[DFT-r2SCAN] MgIr4Al3 (P4/mmm): average volume per atom = 13.6 Å3/atom
[DFT-r2SCAN] YScS2 (P63/mmc): Allen-Dynes logarithmic average frequency ωln calculated with the r2SCAN functional = 18.4 meV, λL (clean limit, r2SCAN) = 78 nm, intrinsic coherence length ξ0 from r²SCAN = 271 nm, relative spread of the superconducting gap Δk across the Fermi surface in r2SCAN = 64 %, r2SCAN product λ⟨ω²⟩ of EPC constant and mean square phonon frequency = 243 meV²
[DFT-r2SCAN] AgZnAl (Ama2): crystal density = 7.07 g/cc, energy above the convex hull of competing phases = 26 meV atom⁻¹, E_coh = 2.66 eV atom⁻¹, electronic DOS g(EF) = 0.12 per eV per atom
[DFT-r2SCAN] Ac3Cu2Ge4 (C2/m): shear modulus G = 51 GPa, Young's modulus E = 124 GPa
[DFT-r2SCAN] LaAlSi (P63/mmc): crystal density = 4.65 g/cc, energy above the convex hull of competing phases = 21 meV atom⁻¹, E_coh = 4.79 eV atom⁻¹, electronic DOS g(EF) = 0.29 per eV per atom
[DFT-r2SCAN] Lu2IrPd (Amm2): ΔEf = -0.93 eV atom⁻¹
[r2SCAN+rVV10] RbNaB2Cl8 (R-3m): average volume per atom = 23.6 Å3/atom
[DFT-r2SCAN] ScAlSn (Cmcm): ΔEf = -0.41 eV atom⁻¹
[DFT-r2SCAN] Na6Ga19N18 (P3m1): total magnetic moment per atom = 0.00 Bohr magnetons per atom
[DFT-r2SCAN] LiNbO3-type ZnTiO3 (R3c): wave-like tunneling fraction of the lattice thermal conductivity at 300 K from the Boltzmann transport equation with r2SCAN = 11 %, r2SCAN Boltzmann-transport lattice thermal conductivity anisotropy (highest/lowest direction) at 300 K = 1.10, lattice thermal conductivity along the least conductive direction at 300 K (BTE, r2SCAN) = 5.15 W m⁻¹ K⁻¹, mean relative spectral width of the phonon modes at 300 K from Boltzmann transport theory at the r²SCAN level = 3.4 %, largest principal value of the r2SCAN BTE lattice thermal conductivity tensor at 300 K = 5.64 W m⁻¹ K⁻¹, phonon MFP at 50% of cumulative κL at 300 K from the Boltzmann transport equation with r2SCAN = 34.1 nm
[DFT-r2SCAN] CuBeGe2SiAs5 (P1): electron effective mass m* = 0.23 m_0
[DFT-HSE06] lithium azide (LiN3) (C2/m): static εr = 12.2
[a calculation of effective masses (r2SCAN on HSE06+D3's structure, without spin-orbit coupling)] ordered TeI0.5Cl0.5 (C2/m): average effective mass of holes = 1.14 m_0, conduction-band density of states effective mass = 0.55 m_0, lightest principal electron mass = 0.14 m_0, electron effective mass in the heaviest direction = 3.58 m_0, splitting between the lowest and next conduction bands at the conduction band minimum = 0.42 eV, hole DOS mass = 2.81 m_0
[DFT-PBE] Zr2TiIn (P4/mmm): ΔEf = -0.19 eV atom⁻¹
[DFT-r2SCAN] Tb2GeTe (R-3m): average volume per atom = 27.9 Å3/atom
[DFT-HSE06] PbCN2 (P21/m): theoretical bandgap = 1.98 eV
[r2SCAN+rVV10] ordered Sn0.25Ge0.75Te (R3m): crystal density = 6.10 g/cc, E_coh = 3.29 eV atom⁻¹
[PBEsol, quasi-harmonic to first order] Li3AcBi2 (P-3m1): direction-averaged linear CTE at 300 K from PBEsol = 20.4 ppm/K, PBEsol Grüneisen parameter γ at 300 K = 1.49, (∂P/∂T)_V at 300 K from PBEsol = 2.26 MPa/K
[DFT-r2SCAN] Li2MgPb3 (Cmmm): total magnetic moment per atom = 0.00 Bohr magnetons per atom
[DFT-HSE06] Pb3TiO6 (Cm): theoretical Eg^dir = 2.67 eV, theoretical band gap with SOC = 2.59 eV
[r2SCAN+rVV10, quasi-harmonic to first order] K2LiGaBi2 (Ibam): αV/3 at 300 K (r2SCAN) = 26.0 ppm/K, mode-averaged Grüneisen parameter at 300 K calculated with the r²SCAN functional = 1.26, thermal pressure coefficient αK_T at 300 K calculated with r²SCAN = 1.59 MPa/K
[DFT-r2SCAN] BaGe2 (P4332): ΔEf = -0.58 eV atom⁻¹
[r2SCAN+rVV10] GaSn2Br5 (P21/c): theoretical Kane parameter Ep for the transition across the lowest direct bandgap = 0.08 eV
[RPBE against the same mixture] Li2TmTl5 (P4/mmm), compare: mixture: E_RPBE(compound) − E_RPBE(competing-phase mixture) = 40 meV atom⁻¹